First-principles data

monoclinic HfO2 (P21/c), Te on O's site, charge 0, on the O site with 3 Hf at 2.04 to 2.14 Å, atom: O with 3 Hf at 2.03 to 2.38 Å, 2.8 Å from the defect by HSE06 ΔSCF on r2SCAN geometries (remark: such values missed their lab check) → core-level O 1s binding-energy shift (relative to the same site in the perfect crystal) -0.58 eV, core-level O 1s binding-energy shift (relative to the mean over O's sites in the perfect crystal) -0.84 eV
intermetallic LaNiIn4 (#63), r2SCAN-optimized geometry with lattice parameters a < c < b by PBEsol + Boltzmann transport with a constant mean free path (remark: the same calculation in r2SCAN missed its lab check; a component's sign depends on the scattering that is assumed) → ordinary weak-field Hall coefficient at 295 K (negative if electron-like) (field along a) -0.111 ×10⁻¹⁰ m³/C, ordinary weak-field Hall coefficient at 295 K (negative if electron-like) (field along b) 3.61 ×10⁻¹⁰ m³/C, ordinary weak-field Hall coefficient at 295 K (negative if electron-like) (field along c) 3.44 ×10⁻¹⁰ m³/C, ordinary weak-field Hall coefficient at 295 K (negative if electron-like) (averaged over directions) 2.31 ×10⁻¹⁰ m³/C
(101) surface of α-cristobalite SiO2 with 4.9 Q³ silanols/nm², band of the Hf-O stretch of O bonded to C and Hf (2 modes per cell) at the reacting site after the step O-H* + Hf(OMe)4 → O-Hf(OMe)3* + MeOH, simulation cell of 1.6 nm² by GGA-PBEsol (remark: not checked against measurements; the product may have lower forms; less sure, as it couples to atoms that were held; rough, from few k-points) → infrared intensity (per cell, summed over both in-plane directions) 34 km/mol
reaction Ti(cyclo[CCHCHCHCHCH])(C6H6)* → Ti(C6H6)* + cyclo[CCHCHCHCHCH]* on Al-terminated γ-TiAl(110) by rev-vdW-DF2 (remark: this method puts whole depositions too far uphill) → reaction energy (each species adsorbed separately) -0.19 eV
H-terminated Si(100)-(2×1), one H per dimer atom, etch step H2O2(g) → H2O (near the surface, with no covalent bond to it) + O (on the site's own Si and its neighbour Si), with the surface's Si-Si parted (the first reaction of H2O2 near the Si-Si back bond of (*O)(*Si)(*SiH)SiH; O inserted in one of its back bonds), cell area 1.18 nm² by RPBE//r2SCAN+rVV10 (remark: not checked against measurements) → adsorption energy before reaction (negative if bound) 0.08 eV, reaction energy (from the separated reactants to the product) -4.88 eV
gas-phase reaction Rh(iPr-amd)(C2H4)2 + NH3 → Rh(NH2)(C2H4)2 + HiPr-amd, iPr-amd: N,N'-diisopropylacetamidinato by ωB97M-V//PBE0-D3(BJ) (remark: not checked against measurements) → reaction enthalpy at 298 K 124.1 kJ/mol, Gibbs energy of reaction at 298 K and 1 bar 105 kJ/mol, Gibbs energy of reaction at 500 K and 1 bar 92 kJ/mol, Gibbs energy of reaction at 700 K and 1 bar 78 kJ/mol
methylated silica glass (SiCOH) with three Si atoms per methyl group (simulation cell Si30C10O55H30), one Ne atom by transition-state theory on PBE0-D3(BJ) on r2SCAN+rVV10 geometries (remark: not checked against measurements; the glass is a bond-switching model; uncertain by an order of magnitude or more; a real film may be far more permeable) → log10 of the permeability in mol/(m s Pa) (dilute gas, 25 °C, median over 5 cells) -17.5, log10 of the permeability in mol/(m s Pa) (dilute gas, 200 °C, median over 5 cells) -15.9, log10 of the permeability in mol/(m s Pa) (dilute gas, 400 °C, median over 5 cells) -15.1
clean AlN(10-10) surface, C atom (bonded to 3 H and Ga; one of 2 alike) of intact adsorbed GaMe3, adsorbate coverage of 1.08 per nm² by PBEsol ΔSCF on r2SCAN+rVV10 geometries (remark: its lab check passed, but had no case like this; partly dissociated, with a bond stretched by over 18%; at best metastable, as a reacted form is lower) → core-level C 1s binding energy (from the vacuum level of the adsorbate-free surface, calibrated to one measured line) 288.50 eV